First-principles data

According to hybrid DFT (HSE06), HfZrAsN (R3m) has a volume of 15.4 A^3/atom. At the DFT-PBEsol level, CaSrF2 (C2/m) shows a volume of 21.8 A^3/atom. According to hybrid DFT (HSE06), Co5Al2 (R-3m) (remark: doubtful) has a volume of 12.2 A^3/atom. At the DFT (r2SCAN) level, Zr4GaSi (zirconium gallium silicide) (I422) shows a volume of 19.9 A^3/atom. At the SevenNet-l3i5+D3(BJ) (machine-learned potential) level, TiSi3O8 (P-4) shows a volume of 16.7 A^3/atom. According to hybrid DFT (HSE06), intermetallic Ti5Cr (P-1) has a volume of 16.1 A^3/atom. At the DFT (r2SCAN) level, Ti3AlC2N2 (P3m1) shows a volume of 11.3 A^3/atom. According to DFT (r2SCAN), AgScGeO4 (I-4) has a volume of 16.3 A^3/atom.